Calculated properties

Q: What does r²SCAN+SOC give for the (10-10) face of Mg3Y3Au2Cu [P-62m] (6.5 Å thick film) (remark: doubtful: it includes the strain energy of another functional's geometry)?
A: The surface formation energy is 1.3 J m-2.

Q: What does rev-vdW-DF2 give for the (100) surface of MgZn2S2Se [Imm2] (3.9 Å film) (remark: doubtful: it includes the strain energy of another functional's geometry)?
A: The surface formation energy is 0.5 J m-2.

Task: estimate the r²SCAN+rVV10 result for the (001) face of Zr3Al2O [P4132] (3.7 Å thick film).
Answer: surface formation energy 2.2 J m-2

Task: estimate the HISS result for the (11-20) face of ScHfN [P3m1] (6.4 Å thick film) (remark: doubtful: it includes the strain energy of another functional's geometry).
Answer: surface formation energy 2.0 J m-2

Task: estimate the DFT (r2SCAN) result for the (010) face of Hf2TiMoN2 [Amm2] (11.2 Å thick film).
Answer: surface formation energy 2.6 J m-2

Task: estimate the PET-MAD-S 1.6 (machine-learned potential) result for the (110) face of Nb2Mo2CN3 [P2/m] (7.6 Å thick film).
Answer: surface formation energy 2.1 J m-2

Q: What does PET-OMat-S (machine-learned potential) give for the (100) face of ordered ZnS0.4Te0.6 [I-4m2] (8.2 Å thick film)?
A: The surface formation energy is 0.2 J m-2.

Task: estimate the DFT-PBEsol result for the (11-20) face of ordered InP0.5As0.25Sb0.25 [P3m1] (10.7 Å thick film).
Answer: surface formation energy 0.4 J m-2

Task: estimate the hybrid DFT (HSE06) result for the (101) face of Ti3Ru2Cu [P4/mmm] (8.7 Å thick film) (remark: doubtful: it includes the strain energy of another functional's geometry).
Answer: surface formation energy 2.7 J m-2

Q: What does BEEF-vdW give for the (100) surface of Cu3In [I4/mmm] (5.7 Å film) (remark: doubtful: it includes the strain energy of another functional's geometry)?
A: The surface formation energy is 1.0 J m-2.

Task: estimate the BEEF-vdW result for the (10-11) face of Cu6Al [R-3m] (11.2 Å thick film) (remark: doubtful: it includes the strain energy of another functional's geometry).
Answer: surface formation energy 1.3 J m-2

Q: What does DFT (r2SCAN) give for the (10-10) surface of La3Pd2NiSn3 [P-62m] (19.7 Å film)?
A: The surface formation energy is 1.1 J m-2.